Computed values

tetragonal Ti2PdZn [P4/mmm]
functional: AM05
density of states within about 0.2 eV of the Fermi level: 1.034 states/eV per atom
mean Fermi velocity: 2.639 10⁵ m/s

orthorhombic HfNbTa2Si2 [Amm2], pressurized to 6 GPa
functional: RPBE
density of states within about 0.2 eV of the Fermi level: 0.677 states/eV per atom

B32 LiGa
functional: WC
density of states within about 0.2 eV of the Fermi level: 0.172 states/eV per atom
mean Fermi velocity: 5.164 10⁵ m/s

orthorhombic Ti3MoCN3 [Amm2]
functional: r2SCAN
density of states within about 0.2 eV of the Fermi level: 0.320 states/eV per atom

TaNbN2 [P-6m2], +4.5% uniaxial strain along [11-20]
functional: LDA
density of states within about 0.2 eV of the Fermi level: 0.083 states/eV per atom
energy relative to the unstrained cell: 33.36 meV/atom
uniaxial stress, positive in tension: 22.39 GPa

L1₁-ordered PtCu
functional: r2SCAN
remark: doubtful
density of states within about 0.2 eV of the Fermi level: 0.397 states/eV per atom

monoclinic TaNb3As2Sb2 [Cm]
functional: PBEsol
density of states within about 0.2 eV of the Fermi level: 0.234 states/eV per atom

orthorhombic Fe2Co3Ni3 [Fmmm]
functional: PBE
density of states within about 0.2 eV of the Fermi level: 0.811 states/eV per atom
spin polarisation near the Fermi level: -63.47 %
largest spin moment on one atom: 2.722 μB

rhombohedral Al2Ga3N3Sb2 [R3m]
functional: LDA
remark: doubtful
density of states within about 0.2 eV of the Fermi level: 0.199 states/eV per atom

tetragonal CeLaCo2Si2 [P4mm], (001) plane strained biaxially by -1%
functional: PBEsol
density of states within about 0.2 eV of the Fermi level: 1.306 states/eV per atom
spin polarisation near the Fermi level: 73.94 %
largest spin moment on one atom: 0.527 μB
energy relative to the unstrained cell: 1.523 meV/atom
mean in-plane stress, positive in tension: -1.213 GPa

CoCu [Pm-3m]
functional: r2SCAN
density of states within about 0.2 eV of the Fermi level: 0.821 states/eV per atom
mean Fermi velocity: 3.615 10⁵ m/s
spin polarisation near the Fermi level: -63.57 %
largest spin moment on one atom: 1.831 μB

MnFe3Ni4 [P2/m]
functional: LAK
density of states within about 0.2 eV of the Fermi level: 0.516 states/eV per atom
spin polarisation near the Fermi level: -51.17 %
largest spin moment on one atom: 3.489 μB